Simulation summary

CaBiGaO4 in Cmcm by DFT-r2SCAN → electron effective mass along [010] 0.55 m₀, m_e* along c 0.65 m₀, effective electron mass in the a direction 1.9 m₀
NiCo8S8 in Fm-3m by DFT-r2SCAN (remark: With all its spins parallel, the crystal lies 1.8 meV per spin above this order in r2SCAN, which is far less than in the model. So its spins don't follow the model, and none of these values can be relied on) → mean Co spin magnetic moment including the spin polarization it induces 0.34 μB
NiCuSb4 in P21/c, 121Sb Mössbauer spectrum by DFT-r2SCAN → mean isomer shift δ with respect to InSb -1.46 mm/s
Pd₈AlSb₂ in C2/m, no. 12 by DFT-r2SCAN → CIELAB lightness L* 81, a* value -1, yellowness (b*) 7, colour coordinate C* (CIELAB) 7